Within LDA, trigonal ordered Hf₀.₅Zr₀.₅N (P3m1, No. 156) (remark: doubtful: the k-mesh, or the interpolation on it, may be too coarse) is found to have a density of states within about 0.4 eV of the Fermi energy of 0.265 states/eV per atom. monoclinic Mn₃Co₂Ni₇ (P2/m, No. 10) (under biaxial strain of +1.6% in the (001) plane) was studied in AM05, where its density of states within about 0.4 eV of the Fermi energy equals 1.364 states/eV per atom, its degree of spin polarisation around EF equals 10.49 % and its maximum local spin moment equals 2.904 μ_B. Within AM05, tetragonal HfNb₃S₈ (I4̄2m, No. 121) (cell parameters taken from HfZr₃S₈) (remark: doubtful) is found to have a density of states within about 0.4 eV of the Fermi energy of 0.792 states/eV per atom. Within GGA-PBE, tetragonal BaSr₂Ta₃O₉ (P4/mmm, No. 123) (remark: doubtful) is found to have a density of states within about 0.4 eV of the Fermi energy of 0.235 states/eV per atom. Within GGA-PBE, hexagonal SnTiO₂ (P6̄, No. 174) is found to have a density of states within about 0.4 eV of the Fermi energy of 0.478 states/eV per atom. Within LDA, Nb3AlC2 (P63/mmc) (+2% biaxial strain in the (0001) plane) is found to have a density of states within about 0.4 eV of the Fermi energy of 0.360 states/eV per atom. Within WC, monoclinic CoPdNi₂Si₈ (Cm, No. 8) is found to have a density of states within about 0.4 eV of the Fermi energy of 0.219 states/eV per atom. trigonal Nb₂W₂SSe₇ (P3m1, No. 156) was studied in PBE+D3(BJ), where its density of states within about 0.4 eV of the Fermi energy equals 0.386 states/eV per atom, its arithmetic mean of the Voigt and Reuss shear moduli equals 33.09 GPa, its VRH-averaged elastic modulus E equals 82.71 GPa, its c11 equals 173.4 GPa, its c12 equals 46.86 GPa and its c13 equals 10.79 GPa. trigonal TaWSe₂Te₂ (P3m1, No. 156) (under biaxial strain of +0.75% in the (0001) plane) was studied in LDA (remark: doubtful), where its density of states within about 0.4 eV of the Fermi energy equals 0.459 states/eV per atom. Within GGA-PBEsol, monoclinic NiAuIn₂ (P2/m, No. 10) is found to have a density of states within about 0.4 eV of the Fermi energy of 0.383 states/eV per atom. Within GGA-PBE, Ti3C2Ge (P63/mmc) (-1.2% biaxial strain in the (0001) plane) is found to have a density of states within about 0.4 eV of the Fermi energy of 0.320 states/eV per atom, a strain energy Es of 4.643 meV atom⁻¹ and an average in-plane normal stress (+ tensile, − compressive) of -4.960 GPa. Mo6SbS8 (R-3) was studied in GGA-PBE (remark: doubtful), where its density of states within about 0.4 eV of the Fermi energy equals 0.382 states/eV per atom.